CH3KN2O (#61) / r²SCAN+rVV10 shifted to the HSE06 gap / optical absorption edge at 1 μm⁻¹ (direct transitions only) 6.48 eV / computed absorption onset energy minus bandgap 0.43 eV / optical absorption edge at 10 μm⁻¹ (direct transitions only) 6.84 eV / direct contribution to the absorption coefficient at 589 nm 0.00 per μm / η_max of an ideal 0.5 μm thick solar cell (direct transitions only) 0.0 %
AuPt2S4 (#10) / r²SCAN shifted to the HSE06 gap / computed absorption onset energy minus bandgap 0.56 eV / optical absorption edge at 10 μm⁻¹ (direct transitions only) 1.70 eV / direct contribution to the absorption coefficient at 589 nm 33 per μm / η_max of an ideal 0.5 μm thick solar cell (direct transitions only) 17.6 %
NaMgIrH4 (P21/m) / HSE / computed direct band gap 2.60 eV / computed fundamental gap including spin–orbit effects 1.65 eV / computed minimum direct band gap with spin-orbit coupling 2.47 eV
RuCdSr2O6 (#12) / r²SCAN / number of electrons in occupied 4d states per Cd atom 9.9 / Cd 4d-band center vs. EF (occupied states) -7.04 eV / number of electrons in occupied 4d states per Ru atom 5.4 / Ru 4d-band center vs. EF (occupied states) -4.76 eV / number of electrons in occupied 2p states per O atom 5.1 / O 2p-band center vs. EF (occupied states) -2.59 eV
CuTb2Ge4O12 (#2) / r²SCAN shifted to the HSE06 gap / long-wavelength refractive index 1.74 / optical dielectric constant 3.03 / n(589 nm) 1.76 / Δn (long-wavelength limit) 0.066 / Δn(589 nm) 0.071 / νd 56
Cu2Ag2F5 (#74) / r²SCAN+U / V/N 12.8 A^3/atom
NaK3Te4 (#71) / r²SCAN+rVV10 / energy offset between the first and second valence bands 0.05 eV
Zn2Pt2ScSr (#164) / r²SCAN / ⟨V_Bader⟩(Sr) 20.1 Å³ / ⟨V_Bader⟩(Sc) 10.7 Å³ / ⟨V_Bader⟩(Pt) 29.4 Å³ / ⟨V_Bader⟩(Zn) 16.8 Å³
Ti4SiBi2 (#140) / r²SCAN / electric field gradient (EFG) Vzz at titanium nuclei 2.01 ×10²¹ V/m² / asymmetry parameter of the electric field gradient at Ti 0.64 / magnitude of the Ti quadrupole coupling constant 12.0 MHz / highest-frequency Ti NQR line 2.46 MHz / electric field gradient (EFG) Vzz at silicon nuclei 3.17 ×10²¹ V/m² / asymmetry parameter of the electric field gradient at Si 0.00
Ba4SI4 (#12) / r²SCAN+rVV10 / reflectance at 450 nm 6 % / reflectance at 550 nm 4 % / reflectance at 633 nm 5 % / reflectance at 650 nm 6 %
OsBr5Cl (#2) / r²SCAN+rVV10 / V/N 29.3 A^3/atom
Ni2Hf3Si3 (#63) / r²SCAN / heat of formation -0.90 eV atom⁻¹